First-principles data

r2SCAN+U run on K3LiPu2O9 (P-3m1) finished: per-atom electron population of the occupied K(3p) states = 6.0, centroid of the occupied K 3p PDOS (E_VBM = 0) = -11.44 eV, per-atom electron population of the occupied Pu(6d) states = 1.7, centroid of the occupied Pu 6d PDOS (E_VBM = 0) = -3.29 eV, per-atom electron population of the occupied Pu(5f) states = 4.7, centroid of the occupied Pu 5f PDOS (E_VBM = 0) = -2.04 eV